{"formula": "InGaZnO4 in the amorphous state", "case": "Ga atom (bonded to 4 O; 3.47 Å from the defect) at an O vacancy holding two H (charge 0; as two H on metals; the missing O was bonded to 3 In and 1 Ga; nearest metals Ga at 1.7 Å, In at 2.1 Å, In at 2.3 Å, In at 2.6 Å and Zn at 3.4 Å)", "xc": "HSE06 on r2SCAN geometries", "remark": "such values missed their lab check; a learned potential made the glass", "quadrupole coupling C_Q of ⁷¹Ga [MHz]": 26.6}